First-principles data

According to DFT (PBEsol), a (111)-oriented slab of In2NTi6 (about 10 Å thick (on the ordered crystal's own axes), with Al for the outermost In) has a mean distance to the nearest neighbour of 2.246 Å, a height between the outermost atoms of 7.213 Å and a distance from a replaced site to the nearest atom of the rest of the film of 2.899 Å.